First-principles data

According to B2GP-PLYP-D3(BJ)//ωB97X-D3(BJ), the gas-phase dissociative electron attachment e⁻ + SbH2(NMe2) → SbH2 + NMe2⁻ (remark: not checked against measurements) has a thermochemical threshold energy at 0 K of 1.60 eV.
At the r²SCAN level, a complex of N substituting for S and N substituting for S in 2H-WS2 (polytype 2H, measured unit-cell dimensions, charge q = 0) shows a Bader charge of S (mean over 2 atoms 4.1 Å from the defect's centre) of -0.69 e, a Bader charge of S (mean over 2 atoms 4.2 Å from the defect's centre) of -0.69 e, a Bader charge of S (one atom 4.7 Å from the defect's centre) of -0.69 e and a Bader charge of S (one atom 4.9 Å from the defect's centre) of -0.70 e.
According to optB88-vdW//r2SCAN+rVV10, the reaction [C6H6N]* + Mo(cht)(CO)3 → [C6H6N]Mo(cht)(CO)2* + CO (Mo(cht)(CO)3 = tricarbonyl(cycloheptatriene)molybdenum) at a full inhibitor layer of aniline (bound by aniline + OH* → C6H6N* + H2O; 4.5 per nm²), less one molecule per cell, on amorphous Al2O3 film surface with an areal OH density of 7.2/nm² (simulation cell cross-section 1.11 nm²) (remark: not checked against measurements; one patch of a glass that a learned potential made; the slab has a lower form) has a reaction energy (from the separated reactants to the separated products) of 0.93 eV.
According to HSE06, a complex of H in an interstitial position and C substituting for O in monoclinic HfO2 (charge 0, spin 1/2, on the O site with 3 Hf at a mean 2.08 Å, about C1 symmetry, nucleus: O with 4 Hf at 2.12 to 2.25 Å, 2.62 Å from the atom with the most spin) (remark: this charge is never the stable one) has a principal ¹⁷O hyperfine value (smallest in size) of -3.68 MHz, a principal ¹⁷O hyperfine value (middle in size) of -3.80 MHz, a principal ¹⁷O hyperfine value (largest in size) of -15.0 MHz and a core-polarization part of the isotropic ¹⁷O hyperfine coupling of 2.76 MHz.
At the HSE06 + Boltzmann transport with a constant mean free path level, Ru4Al3B2 in P4/mmm, No. 123 (r2SCAN-relaxed structure) (remark: the same calculation in r2SCAN missed its lab check; the mean Hall coefficient's sign depends on the scattering that is assumed; so anisotropic that a polycrystal's value can lie far from the mean) shows an apparent carrier density from the size of the mean Hall coefficient at 295 K of 1.62 ×10²² cm⁻³ and a Hall mobility at 295 K per nm of mean free path of 1.41 cm²/(V s).
According to r²SCAN, an In atom (with a share of the trapped electrons; neighbours O at 2.18, 2.18, 2.27 and 2.27 Å; H at 2.28 Å; nearest metal Zn at 2.86 Å; 1.87 Å from the defect) at an O vacancy holding one H (charge -1; as H on metal; the missing O was bonded to 1 In, 1 Ga and 1 Zn; nearest metals In at 1.9 Å, Ga at 2.1 Å, Zn at 2.1 Å, Ga at 2.8 Å and Ga at 3.2 Å) in amorphous form of InGaZnO4 (remark: such values missed their lab check, which had only other elements; a learned potential made the glass; it may ionize in a larger cell; metals trap two of the electrons, and in HSE06 such forms are almost never as stable as charge +1) has a quadrupole coupling C_Q of ¹¹⁵In of 224 MHz and a field-gradient asymmetry η of 0.22.
At the r2SCAN+rVV10 level, butane adsorbed on α-cristobalite SiO2(101) with 4.9 single silanols per nm² (molecular adsorption, coverage 0.61 nm⁻²) shows a net Bader charge on the adsorbate of 0.01 e and a vacuum level shift on adsorption of -0.08 eV.
According to r²SCAN, SiC(01-12) in P6_3mc, No. 186 (4H polytype, 16.5 Å slab, relaxed in the 1×1 cell, a cut that shares one atomic plane's atoms between the two sides, with C outermost on both sides, on one of the slab's two faces, for the outermost C atom) (remark: may depend on the slab's thickness) has an outward displacement from the bulk site (the lower of its 2 distinct values) of -0.41 Å, an outward displacement from the bulk site (the higher of its 2 distinct values) of -0.03 Å, a lateral displacement from the bulk site (the lower of its 2 distinct values) of 0.12 Å, a lateral displacement from the bulk site (the higher of its 2 distinct values) of 0.81 Å, a Bader charge (the lower of its 2 distinct values) of -2.62 e and a Bader charge (the higher of its 2 distinct values) of -1.42 e.
At the PBEsol ΔSCF on r2SCAN+rVV10 geometries level, a surface O atom (bonded to 3 Ru, and to Zr of the adsorbate; 0.1 Å above the adsorbate-free surface's top heavy atom) beside intact adsorbed ZrCp(NMe2)3 on (2×2)-O/Ru(0001) (0.25 ML, hcp hollow) (adsorbed at an areal density of 0.99/nm²) (remark: its lab check passed, but had no case like this) shows a core-level O 1s binding energy (from the Fermi level, calibrated to one measured line) of 530.90 eV.
At the r2SCAN+rVV10 level, single Ta atom on unsupported 1H-phase MoTe2 monolayer with one Mo atom removed (in its adsorbed configuration) shows a Bader charge of Ta of 1.00 e, a Hirshfeld moment of Ta of 1.69 μB, a net spin moment of 3 μB and a shortest Ta-Te distance of 2.58 Å.
According to r²SCAN, a free-standing [110] NW (diameter 0.82 nm) of Ir in Fm-3m, No. 225 (10-atom repeat unit, axial transport at 300 K) (remark: not checked against measurements; magnetic here, unlike the bulk, perhaps spuriously; functionals differ widely on its moments) has a ballistic conductance of 11.0 G₀, a ballistic conductance per cross-sectional area of 1.62 ×10¹⁵ S/m², a ratio to the bulk's ballistic conductance per area of 0.807, a ratio to the bulk's conductivity (at the same constant relaxation time) of 0.474 and a share of the ballistic conductance in the majority spin channel of 48 %.
At the optB86b-vdW on r2SCAN geometries level, Si impurity in Ta2C in P-3m1, No. 164 (rich limits from the elemental reference phases or the onset of spontaneous vacancy formation, neglecting secondary compound phases) (remark: not checked against measurements) shows an equilibrium activation energy of diffusion as an interstitial, from its most stable site (Ta-rich) of 5.06 eV and an equilibrium activation energy of diffusion as an interstitial, from its most stable site (C-rich) of 5.21 eV.
At the r2SCAN+rVV10//rev-vdW-DF2 level, the reaction cyclo[C(CH2CH3)CH2CH2CH2CH]* → cyclo[C(CH2CH3)CH2CH2CHCH]* + H* on Al-terminated RuAl(100) (remark: the same calculation in rev-vdW-DF2 missed its lab check) shows an activation barrier from the adsorbed reactant of 0.96 eV and an energy of the transition state relative to the gas-phase reactant of 0.16 eV.
At the LAK + Landauer transport level, the hcp-Ru(0001)/rocksalt-TiC(001) (4 atomic layers)/hcp-Ru(0001) junction (bottom-up layer order, 15:10:15 surface meshes in the common cell, largest strain 1.8%, in-plane misorientation of close-packed rows 4° between layers 1 and 2 and 4° between layers 2 and 3) (remark: the same calculation in r2SCAN missed its lab check on sharp joins of pure metals; an idealized interface) shows a specific resistance of 2.67 fΩ m², a mean electron reflection probability of 81.9 % and a Landauer conductance per area of 0.3064 ×10¹⁵ S/m².
At the r2SCAN-D4/SMD//B3LYP-D4 level, the transformation of SiF2(OH)(CH3) plus H2O into CH4 plus SiF2(OH)2 under aqueous conditions (non-ionized species at 1 mol·L⁻¹ in pure water, solvent not modeled explicitly) (remark: checked against only a few measurements) shows a Gibbs energy of reaction at 25 °C of -93.2 kJ/mol.
At the PBE0-D3(BJ)//ωB97X-D3(BJ) level, the gas-phase ion-pair formation e⁻ + Hf(MeCp)(NMe2)2 → Hf(NMe2)2⁺ + MeCp⁻ + e⁻ (remark: not checked against measurements) shows a thermochemical threshold energy at 0 K of 8.24 eV.
According to r2SCAN+rVV10, Ru adatom on a free-standing 1T-HfS2 monolayer containing a single top-layer S vacancy (as adsorbed, incident from above) has a Bader charge of Ru of -0.43 e, a Hirshfeld moment of Ru of 1.61 μB, a net spin moment of 2 μB, a shortest Ru-S distance of 2.54 Å and a shortest Ru-Hf distance of 2.58 Å.
According to ωB97M-V/C-PCM//B3LYP-D4, the aqueous cleavage of the B-N bond of B(OH)2-NHSiH3 (a cluster model of SiBN) by OH⁻ (3 further explicit waters, etchant at 1 mol/L, associative path) (remark: this method missed its lab check; the change with temperature is unreliable) has a log10 of the Eyring rate per bond in s⁻¹ (80 °C, 1 mol/L of etchant) of 3.0.
At the PBE0-D3(BJ)//ωB97X-D3(BJ) level, the electron-induced ion-pair dissociation of gaseous Ru(CO)2(NH3) into NH3⁺ and Ru(CO)2⁻ (remark: not checked against measurements) shows a thermochemical threshold energy at 0 K of 10.07 eV.
At the optB88-vdW//rev-vdW-DF2 level, the elementary step RhCl(PF3)* + * → RhCl* + PF3* on Rh(211) (remark: the same calculation in rev-vdW-DF2 missed its lab check) shows an activation barrier from the adsorbed reactant of 0.36 eV.
At the harmonic transition-state theory on rev-vdW-DF2 level, BH2N(CH3)2(a) → BHN(CH3)2(a) + H(a) on the W(110) facet (remark: this method missed its lab check on barriers) shows a log10 of the forward rate constant in s⁻¹ (200 °C) of 9.9, a log10 of the forward rate constant in s⁻¹ (300 °C) of 10.6, a log10 of the forward rate constant in s⁻¹ (400 °C) of 11.1, a log10 of the backward rate constant in s⁻¹ (300 °C, per site at unit coverages) of 9.0 and a log10 of the reaction probability per collision from the gas (300 °C) of 0.0.
At the ωB97M-V/SMD//B3LYP-D4 level, OH⁻-mediated Ga–P bond scission in the GaP model cluster Ga(OH)2(H2O)-PH2 in water (hydrolysis in 1 M etchant with 2 extra explicit solvent waters) (remark: this method missed its lab check; the change with temperature is unreliable; the metal has fewer neighbors than in many solids, so may react far more easily than its film; the metal may hold too few waters; ωB97M-V's barriers on metals are below measured ones) shows a Gibbs energy barrier at 80 °C (largest rise from the reactants or any minimum reached first) of 94.6 kJ/mol and a log10 of the Eyring rate per bond in s⁻¹ (80 °C, 1 mol/L of etchant) of -1.1.
At the optB88-vdW//r2SCAN+rVV10 level, the reaction Ru(EtCp)* + H2 → RuH* + EtCpH on OH-terminated a-TiO2 (4.1 groups/nm²) following O–H* + Ru(C5H4C2H5)2(g) → O–Ru(C5H4C2H5)* + C5H5C2H5(g) (simulation cell cross-section 1.46 nm²) (remark: not checked against measurements; a lower path may exist; includes a rearrangement of the surface; one patch of a glass that a learned potential made; the adsorbed molecule has a nearly broken bond; the saddle may be that of another motion) shows an activation barrier (from the adsorbed state) of 3.99 eV.
According to ωB97X-D3(BJ), gaseous RuOF (name: fluorooxoruthenium) (remark: a ground state's spin is unsure) has a zero-point energy of 0.119 eV.